Computed values

Calculations on an unsupported (11-20) nanosheet of 10 cation layers taken from the wurtzite polymorph of AlN (P6_3mc) (4 H<sub>2</sub>O(ads) per side per cell, cell area 27 Å²) with r²SCAN on r²SCAN+rVV10 geometries (remark: not checked against measurements) yield an energy with respect to bulk wurtzite (P63mc) and gas-phase H<sub>2</sub>O at 0 K of -389.5 meV per cation.